{"formula": "Mg8Sb15Sn8Te", "sg": "C2", "xc": "HSEsol", "volume [Å³/atom]": 33.9}
{"formula": "GeInO3", "sg": "P-31m", "xc": "derived from HSE06, and from the study of doping limits (r2SCAN, against HSE06's band edges)", "width of the Fermi-level window between the doping limits [eV]": 2.11}
{"formula": "strontium iridium oxide Sr2Ir3O8", "sg": "R-3m", "xc": "r2SCAN", "rigidity modulus [GPa]": 45, "modulus of elasticity [GPa]": 120}
{"formula": "sodium technetium phosphide NaTc3P2", "sg": "C2/m", "xc": "r2SCAN", "surface energy of the most stable facet and termination [J/m^2]": 0.16, "work function Φ for the most stable facet and termination [eV]": 2.33}
{"formula": "intermetallic LaNi2In2(310)", "sg": "C2/m", "xc": "r2SCAN", "remark": "on (310), O next to In and La, H to La and Ni", "r2SCAN dissociative adsorption energy of H2O (adjacent fragments) [eV]": -1.62}
{"formula": "palladium platinum telluride PdPt2Te6", "sg": "P-31m", "xc": "r2SCAN+rVV10", "calculated VBM–CBM gap [eV]": 0.00}
{"formula": "titanium gallium carbide Ti4GaC2", "sg": "Cmcm", "case": "(130) facet", "xc": "the study of adsorption in HSE06+D4 (starting from r2SCAN's structures)", "H adsorption energy (HSE06+D4) [eV]": -1.28, "N adsorption energy (HSE06+D4) [eV]": -2.69, "E_ads(H) − E_ads(N) (HSE06+D4) [eV]": 1.41}
{"formula": "In3SnO6", "sg": "R-3", "xc": "HSE06", "net magnetic moment μ [μB per atom]": 0.00}
{"formula": "quadruple perovskite Cr4Cu3O12Y", "xc": "r2SCAN+rVV10", "calculated VBM–CBM gap [eV]": 0.29}
{"formula": "gadolinium tungsten oxide Gd2WO6", "sg": "P212121", "xc": "r2SCAN+U", "ΔH_f [eV per atom]": -3.24, "experiment": "Gd2WO6 (C2/c): formation enthalpy -2824 kJ/mol"}
{"formula": "HfTi2C3", "sg": "Immm", "xc": "r2SCAN", "ΔH_f [eV per atom]": -0.97}
{"formula": "1T-NiTe2", "sg": "P-3m1", "xc": "r2SCAN+rVV10", "exfoliation energy per unit area [meV Å⁻²]": 35.1, "exfoliation energy E_exf (dispersion term omitted) [meV Å⁻²]": 16.61}